Calculated properties

Compound  Space group  Theory  Formation energy [eV per atom]
GaCdAsSe  R3m  RPA@r²SCAN  -0.55